DFT results

We ran HSE06 hybrid DFT on Ni1 Rh2 [P-3m1, No. 164] and found that its magnetic moment is 0.4 μB per atom.